Computed values

formula & symmetry & system & functional & E_form [eV per atom] & experiment \\
\hline
GaRu2P & P21, no. 4 & - & r2SCAN+rVV10 & -0.47 & - \\
Fe2Mn4V5 & P4/mmm, no. 123 & - & r2SCAN meta-GGA & -0.20 & - \\
zinc-blende manganese arsenide & - & - & r2SCAN meta-GGA & -0.17 & MnAs (P63/mmc): formation enthalpy = -59 kJ/mol (single crystal, 298.15 K) \\
half-Heusler zirconium nickel tin & - & - & r2SCAN+rVV10 & -0.77 & - \\
Al5Cu3As2Se6 & I213, no. 199 & - & r2SCAN+rVV10 & -0.71 & - \\
ReW5MnLa3O24 & P1, no. 1 & - & r2SCAN meta-GGA & -2.61 & - \\
Al6Au2Co5 & P4/mmm, no. 123 & - & r2SCAN meta-GGA & -0.47 & - \\
Ni2SiP & Pbca & - & r2SCAN meta-GGA & -0.46 & - \\
GaY3C & Pnma, no. 62 & - & r2SCAN meta-GGA & -0.61 & - \\
WScBaKO6 & P3m1, no. 156 & - & r2SCAN meta-GGA & -2.97 & - \\
Ga2Zn2SrN4 & P4/m, no. 83 & - & r2SCAN meta-GGA & -0.50 & - \\
InSb2Se3S3 & P2/m, no. 10 & - & r2SCAN+rVV10 & -0.31 & - \\
FeCr11Si24 & C222, no. 21 & - & r2SCAN meta-GGA & -0.21 & - \\
tungsten digermanide & C2/m, no. 12 & - & r2SCAN meta-GGA & 0.24 & - \\
Cu4YLa & Immm, no. 71 & - & r2SCAN meta-GGA & -0.21 & - \\
Tc2CrCa2O12 & Pbcn, no. 60 & - & r2SCAN meta-GGA & -2.11 & - \\
MgSe & I4/m & no spin & r2SCAN+rVV10 & -1.44 & MgSe (NaCl type (B1), Fm-3m): formation enthalpy = -272 kJ/mol (298 K) \\
Mg2Li2GeTe & R-3m, no. 166 & - & r2SCAN+rVV10 & -0.70 & - \\
In2BeBa2Se6 & Cc, no. 9 & - & r2SCAN+rVV10 & -1.29 & - \\
thallium metavanadate & P21/m, no. 11 & - & r2SCAN+rVV10 & -2.11 & - \\
YIrC4N4 & I4/m, no. 87 & - & r2SCAN+rVV10 & -0.28 & - \\
Ni2NbTa3 & Fmm2, no. 42 & - & r2SCAN meta-GGA & -0.23 & - \\
ReHfCsN4 & R-3m, no. 166 & - & r2SCAN meta-GGA & -0.80 & - \\
MgPbCaTeO6 & P21, no. 4 & - & r2SCAN+rVV10 & -2.14 & - \\
InAlO3 & P63mc & - & r2SCAN meta-GGA & -2.54 & - \\
Ba8Cu4NO32As7 & Pm, no. 6 & - & r2SCAN+U & -2.03 & - \\
Fe2VO8As & Amm2, no. 38 & - & r2SCAN+U & -1.80 & - \\
ZrHf2KC2O2 & R-3m, no. 166 & - & r2SCAN meta-GGA & -1.95 & - \\
GeB3O6 & Pa-3, no. 205 & - & r2SCAN meta-GGA & -2.28 & - \\
MoSeI & F-43m, no. 216 & - & r2SCAN+rVV10 & -0.60 & - \\
Ti7Cl16 & P21/c, no. 14 & - & r2SCAN+U & -1.87 & - \\
Ni6BP2 & P-62m, no. 189 & - & r2SCAN meta-GGA & -0.47 & - \\